Compound, Symmetry, System, Theory, Remark, Result
wurtzite AlN, P63mc, "B on Al's site next to Ge on Al's site, charge -1, Cs symmetry", HSE06 at r²SCAN's lattice, -, shortest B–N bond length at the defect 1.381 Å
amorphous In-Ga-Zn oxide (In:Ga:Zn = 5:1:6), -, "In atom (bonded to 6 O; 2.65 Å from the defect) at interstitial H (charge +1; as a hydroxyl; nearest metals Ga at 2.4 Å, In at 2.6 Å, Zn at 2.9 Å, In at 3.1 Å and In at 3.2 Å)", DFT (r2SCAN), "such values missed their lab check, which had only other elements; a learned potential made the glass", ¹¹⁵In nuclear quadrupole coupling constant (C_Q) -266 MHz; electric-field-gradient (EFG) asymmetry η 0.38
gas-phase reaction Mo(NH2)3Cl2 + NH3 → Mo(NH2)4Cl + HCl, -, -, collision-limit rate theory on PW6B95-D3(BJ)//ωB97X-D3(BJ), "the same calculation in ωB97M-V missed its lab check on rates; no saddle was found, and the real rate may be far lower; a second search found a slower path, over a saddle", upper bound on log10(k_∞/cm³ molecule⁻¹ s⁻¹) at 100 °C -19.9; upper bound on log10(k_∞/cm³ molecule⁻¹ s⁻¹) at 200 °C -17.4; upper bound on log10(k_∞/cm³ molecule⁻¹ s⁻¹) at 300 °C -15.8; upper bound on log10(k_∞/cm³ molecule⁻¹ s⁻¹) at 400 °C -14.6
gaseous MoH(CO)4, -, name: tetracarbonylhydridomolybdenum, binary-encounter-Bethe (BEB) theory on Hartree-Fock orbitals with an ωB97M-V threshold, not checked against measurements; its ionization threshold is unsure, total electron-impact ionization cross section at 10 eV 0.530 Å²
GaSb (F-43m) at 6.25% Si occupancy of the Sb site (1.1×10²¹ Si atoms per cm³), -, "periodically repeated neutral impurity, at the pure host's r2SCAN+rVV10 lattice constants, SOC not included", DFT (r2SCAN), the same calculation in HSE06 missed its lab check, "doping-induced increase in optical bandgap 0.708 eV; m*_h,opt 0.352 m_e; unscreened plasma frequency 2.07 eV"
alpha-cristobalite SiO2 (101) surface carrying 4.9 × 10¹⁴ single silanols/cm², -, "band of the Si-O stretch of OH bonded to Ru and Si (one mode per cell) at the reacting site before the step O-Ru(EtCp)* + N2H4 → O-Ru(NHNH2)* + EtCpH (earlier: Ru(EtCp)(dmpd) binds at O-H and loses dmpd as Hdmpd; dmpd = 2,4-dimethylpentadienyl), 1.6 nm² supercell", rev-vdW-DF2, such values missed their lab check in r2SCAN+rVV10, vibrational frequency in the harmonic approximation 830 cm^-1
[Au(C3H4N2)(H2O)3]³⁺ + C3H4N2 ⇌ [Au(C3H4N2)2(H2O)2]³⁺ + H2O in water, -, "ligand, in any protonation state: imidazole", PBE0-D3(BJ)/SMD//B3LYP-D4 with 12 explicit outer waters, the same calculation in ωB97M-V/SMD missed its lab check; the method's mean absolute error on like measurements is 3.3 log units, log10 K_assoc at T = 25 °C 10.4
gaseous As(NH2)(OtBu)2, -, name: aminobis(tert-butoxy)arsine, ωB97X-D3(BJ), -, E_ZPE 7.622 eV
Si substituting for Hf at the (110) twin boundary in monoclinic HfO2, -, "charge 0, one solute atom per 1.15 nm²", hybrid DFT (HSE06), not checked against measurements; the cut leaves faces that lie above the crystal's plain ones, "solute-induced change in the work of separation per solute atom in the Rice-Wang model, lowest-energy site on either fracture surface (negative = embrittling) -0.96 eV"
titanium aluminide, P4/mmm, L1_0 phase strained along the normal of (001) with the in-plane dimensions held fixed, DFT (r2SCAN), "run without spin, though a magnetic state lies lower at the highest stress; past the first instability in r2SCAN", true stress σ at a tensile strain of 24% 26.3 GPa; true stress σ at a tensile strain of 27% 27.5 GPa; true stress σ at a tensile strain of 30% 28.4 GPa; true stress σ at a tensile strain of 33% 28.9 GPa; true stress σ at a tensile strain of 36% 29.0 GPa; true stress σ at a tensile strain of 39% 28.7 GPa
H–Si(110) (one Si–H bond per top-layer atom), -, "O atom (in OH; bonded to H, and to Si of the surface; donating an H bond to O; one of 2 alike) of reacted H2O2 (split into 2 × OH (on Si)), coverage 0.80 × 10¹⁴ cm⁻²", HSE06 ΔSCF on r²SCAN+rVV10 geometries, other products may be lower, "E_B(O 1s) (adsorbate-free surface E_vac = 0, calibrated to one experimental line) 536.34 eV"
Ge(111):Br (1 Br per top Ge), -, "etch step (*Ge)2GeBr2 → the surface without it + GeBr2(g) (GeBr2 leaving; once the site has reacted with 1 HBr), 1.25 nm² supercell", transition-state theory on HSE06-D3(BJ)//r²SCAN+rVV10, r2SCAN+rVV10 missed its lab check on barriers; includes the relief of any strain from the step before; includes the strain of a crowded layer, log10 of the barrier-crossing rate constant in s⁻¹ at 25 °C 3.9; log10 of the barrier-crossing rate constant in s⁻¹ at 250 °C 8.1; log10 of the barrier-crossing rate constant in s⁻¹ at 600 °C 10.3
reaction CoCp2* → Co(cyclo[CCHCHCHCH])(Cp)* + H* on Co/Si-terminated CoSi(100) precovered with 2.6 N(CH3)2 per nm², -, 1.56 nm² surface supercell, rev-vdW-DF2, -, C-H bond length in the transition state (breaking bond) 1.53 Å; magnitude of the imaginary frequency at the transition state in the rigid-slab approximation 670 cm^-1; q_Bader(ads) at the TS 0.12 e; zero-point energy correction to the forward activation energy -0.12 eV
cleavage of the Si–Ge bond by aqueous HF2⁻ in the Si(GeH3)(OH)2-GeH3 cluster model of SiGe, -, "6 additional explicit water molecules, 1 M etchant, associative mechanism", ωB97M-V/SMD//B3LYP-D4, this method missed its lab check, "electronic energy of the reactant complex relative to the isolated reactants -35.7 kJ/mol; TS1 electronic energy relative to the free reactants (Si-F bond forms) -11.9 kJ/mol; E_el(INT1, adduct) − E_el(separated reactants) -33.2 kJ/mol; ΔE(TS2, Si–Ge cleavage) relative to separated reactants -15.7 kJ/mol; electronic energy change from the isolated reactants to the second intermediate (bond cleaved, center bearing a new group) -33.5 kJ/mol; relative electronic energy of TS3 (H transfer, separated reactants set to zero) -13.1 kJ/mol"
C diffusion along the Σ7 (321)[-111] symmetric tilt grain boundary in fcc Au, -, -, DFT (r2SCAN), this method missed its lab check, segregation energy relative to the most stable site in bulk Au (negative = favourable) -0.76 eV
a-In–Ga–Zn–O with cation ratio In:Ga:Zn = 1:3:6, -, "In atom (neighbours O at 2.05, 2.05, 2.10 and 2.17 Å; nearest metal Ga at 3.22 Å; 2.55 Å from the defect) at an O vacancy (charge +2; the missing O was bonded to 3 In and 1 Zn; nearest metals Zn at 2.4 Å, In at 2.4 Å, In at 2.5 Å, In at 2.7 Å and In at 2.9 Å)", LAK ΔSCF on r²SCAN geometries, "not checked against measurements; a learned potential made the glass; includes a lasting rearrangement of the glass; without the cell's charged background, about 0.2 eV higher per unit of positive charge", In 3d XPS binding energy shift vs. the mean over In atoms in the defect-free film 0.67 eV